formula, space group, functional, doping-limit window width [eV]
CdCu₂SiSe₃S, Cm, "derived from HSE06, and from the study of doping limits (r2SCAN, against HSE06's band edges)", 0.79
ZnAg₂SiTe₄, I-4, "derived from HSE06, and from the study of doping limits (r2SCAN, against HSE06's band edges)", 0.81
In3GaSb4, P-43m, "derived from HSE06, and from the study of doping limits (r2SCAN+rVV10, against HSE06's band edges)", 1.63
Al₃CuP₂Se₂, P-4m2, "derived from HSE06, and from the study of doping limits (r2SCAN, against HSE06's band edges)", 0.92
CuBS₂, I-42d, "derived from HSE06+D3, and from the study of doping limits (r2SCAN, against HSE06's band edges)", 1.89
BeHg₃Se₄, I-42m, "derived from HSE06, and from the study of doping limits (r2SCAN, against HSE06's band edges)", 1.26
TaCuK₂S₄, Fddd, "derived from HSE06, and from the study of doping limits (r2SCAN, against HSE06's band edges)", 2.57
Cd₇MgTe₈, F-43m, "derived from HSE06, and from the study of doping limits (r2SCAN+rVV10, against HSE06's band edges)", 1.96
Ge₂Sb₂Se₅, P-3m1, "derived from HSE06, and from the study of doping limits (r2SCAN+rVV10, against HSE06's band edges)", -0.10
double perovskite NbInBa₂O₆, -, "derived from HSE06, and from the study of doping limits (r2SCAN, against HSE06's band edges)", 2.82
GaZn₂O₂N, Cmc2₁, "derived from HSE06, and from the study of doping limits (r2SCAN, against HSE06's band edges)", 1.07
AlGa₃N₄, Pm, "derived from HSE06, and from the study of doping limits (r2SCAN, against HSE06's band edges)", 4.30